DFT results

| Crystal | Symmetry | Method | Remark | Energy relative to the composition-weighted average of Pb3SSe2 and Pb3STe2 in their C2/m forms [meV atom⁻¹] |
|---|---|---|---|---|
| Pb6S2Te3Se | C2 | r²SCAN | doubtful: the cell and its end members may not have kept one structure | 6.245 |